DFT results

According to PBE+D3(BJ), Mo4S5SeTe2 in P3m1 (under 3 GPa pressure) has a volumetric change of -4.632 %.

When unstrained RbAlSiO4 (Pna21) is measured, the density is 3.14 g/cm³. According to DFT (PBE), RbAlSiO4 in P6_3 (under uniaxial strain of -1.5% in the [11-20] direction) has a unit cell dimension a of 5.332 Å, a c lattice constant of 8.914 Å, a mass per unit volume of 3.124 g/cm³, an average distance from each atom to its closest neighbor of 1.858 Å, a minimum distance from O to its nearest neighbors of 1.636 Å and a distance from oxygen to the furthest atom in its first coordination sphere of 1.761 Å.

According to rigid-ion Morse (force field), GeSiO4 in I-4 (remark: doubtful) has a bulk modulus of 123 GPa.

Measurements on Se (phase not stated) find a bulk modulus of 9.1 GPa (298 K, isothermal). According to PBE+D3(BJ), selenium in Pmma has a bulk modulus of 51 GPa.

At the DFT (PBEsol) level, TiNbN2 in P4/mmm shows an E_f of -1.6 eV per atom.

According to DFT (PBE), LiAu2Sb2 in I4/mmm (under 1.5 GPa pressure) has a cell volume per atom of 25 Å3/atom.

As measured, VC (Fm-3m) has a Poisson's ratio of 0.22 (cubic). According to DFT (PBE), rock-salt VC in Fm-3m has a single-crystal elastic constant C44 of 185.8 GPa, a Hill-averaged Poisson ratio of 0.219, a polycrystalline longitudinal sound velocity of 10.06 km s⁻¹, a polycrystalline transverse sound velocity of 6.038 km s⁻¹ and an elastic Debye temperature θ_D of 954.6 K.

At the DFT (PBEsol) level, ZrW3TiC5 in R3m (under biaxial strain of +2.4% in the (0001) plane) shows a cell volume per atom of 11 Å3/atom.

At the DFT (PBEsol) level, B6N5P in R3 shows a unit cell dimension a of 4.618 Å, a c lattice constant of 13.26 Å, a mass per unit volume of 3.376 g/cm³, an average distance from each atom to its closest neighbor of 1.610 Å, a minimum distance from P to its nearest neighbors of 1.818 Å and a distance from phosphorus to the furthest atom in its first coordination sphere of 1.821 Å.

At the MACE-MPA-0 (machine-learned potential) level, AlTaRuCo5 in Pmm2 shows an arithmetic mean of the Voigt and Reuss shear moduli of 76.29 GPa, an E_Hill of 202.9 GPa, a Hill-averaged Poisson ratio of 0.330, a polycrystalline longitudinal sound velocity of 5.419 km s⁻¹, a polycrystalline transverse sound velocity of 2.731 km s⁻¹ and an elastic Debye temperature θ_D of 395.5 K.

According to WC, BSbO4 in I-4 has a calculated E_g (direct) of 3.177 eV.

At the SevenNet-0 (machine-learned potential) level, Pb3GeSe4 in P4/mmm shows a single-crystal elastic constant C44 of 11.91 GPa, a Hill-averaged Poisson ratio of 0.276, a polycrystalline longitudinal sound velocity of 3.185 km s⁻¹, a polycrystalline transverse sound velocity of 1.772 km s⁻¹ and an elastic Debye temperature θ_D of 192.2 K.